{"compound": "AlCrRh4Ga2", "space_group": "P4/mmm, no. 123", "system": "under an applied pressure of 12 GPa", "method": "r2SCAN", "density of states within about 0.4 eV of the Fermi energy [states/eV per atom]": 0.436, "maximum local spin moment [μB]": 3.001}
{"compound": "CrPt2Al", "space_group": "P4/mmm, no. 123", "method": "r2SCAN", "density of states within about 0.4 eV of the Fermi energy [states/eV per atom]": 0.335, "arithmetic mean of the Voigt and Reuss shear moduli [GPa]": 92.54, "polycrystalline Young's modulus (Hill) [GPa]": 240.2, "maximum local spin moment [μB]": 3.568, "isotropic Poisson ratio (VRH)": 0.298, "isotropic aggregate VP [km/s]": 4.911}
{"compound": "Pd2Ni13", "space_group": "P-1, no. 2", "system": "using the Pd2Cu13 cell parameters", "method": "HSE06", "density of states within about 0.4 eV of the Fermi energy [states/eV per atom]": 0.319, "spin polarization near the Fermi level [%]": -27.13, "maximum local spin moment [μB]": 1.117}
{"compound": "ZrTeSe", "space_group": "P1, no. 1", "system": "P1 chemical order, 54% hetero-pairs", "method": "PBEsol", "density of states within about 0.4 eV of the Fermi energy [states/eV per atom]": 0.355, "E − E(Cm ordering) [meV per atom]": 21.96}
{"compound": "TiSn2PtSe8", "space_group": "Cm, no. 8", "method": "SCAN+rVV10", "density of states within about 0.4 eV of the Fermi energy [states/eV per atom]": 0.240}
{"compound": "Rh21CoPt2", "space_group": "Immm, no. 71", "method": "r2SCAN", "density of states within about 0.4 eV of the Fermi energy [states/eV per atom]": 1.319, "spin polarization near the Fermi level [%]": 2.00, "maximum local spin moment [μB]": 2.267}
{"compound": "NbPt4S6Se4", "space_group": "P3m1, no. 156", "system": "+2.4% strain applied along the [11-20] axis", "method": "GFN1-xTB (tight binding)", "density of states within about 0.4 eV of the Fermi energy [states/eV per atom]": 0.469}
{"compound": "CsVSe2", "space_group": "C2/c, no. 15", "system": "AFM, alternating (010) planes", "method": "LDA", "density of states within about 0.4 eV of the Fermi energy [states/eV per atom]": 0.594, "maximum local spin moment [μB]": 0.528}